DFT results

According to MACE-MPA-0 (machine-learned potential), RuCoIr (space group P3m1) (remark: not the ground state; without LO-TO splitting) has a highest optical phonon frequency at Γ of 217 cm⁻¹.